free-standing (101)-oriented film of polar orthorhombic HfO2 (Pmn21, 6 cation layers thick), (hkl) on the 3.4 × 5.1 × 3.8 Å cell, H2O coverage of 1 per 26 Å² in-plane cell on each side, faces designated by the polarization before relaxation by r²SCAN on r²SCAN+rVV10 geometries (remark: not checked against measurements; the film left that phase as it relaxed, and what it became depends on the search) -> surface excess energy per unit area relative to the parent crystal and gaseous H2O at 0 K, averaged over both sides 0.291 J/m2, energy measured from the monoclinic (P21/c) bulk and a reservoir of free H2O at 0 K 204.3 meV per cation
a free-standing (011) film of 8 cation layers cut from polar orthorhombic (Pca21) Hf0.5Zr0.5O2, polar axis c, Hf and Zr in alternate planes, with 1 × (O replaced by NH) on each face per 37 Å² cell by HSE06 on r²SCAN+rVV10 geometries (remark: not checked against measurements; includes the effect of the field from its faces' net charge; it may have no barrier to the lower form; only metastable) -> slab excess energy over the bulk crystal and isolated NH3 and H2O at 0 K, divided by the combined area of both faces 2.067 J/m2, ΔE vs. bulk m-phase (P21/c) and free NH3 and H2O at 0 K 670.8 meV per cation